Q: What does PBEsol on HSE06 geometries give for the P$_{Si}$–Mg$_{Si}$ pair in 4H-SiC (4H polytype, charge +1, spin 1, on the quasi-cubic site of Si and the quasi-cubic site of Si, about C1 symmetry, nucleus: Si with 4 C at 1.85 to 1.88 Å, 1.85 Å from the atom with the most spin) (remark: the isotropic part lacks core polarization)?
A: The isotropic ²⁹Si hyperfine coupling a is 9.82 MHz and the axial ²⁹Si hyperfine coupling b (A∥ = a + 2b) is -0.49 MHz.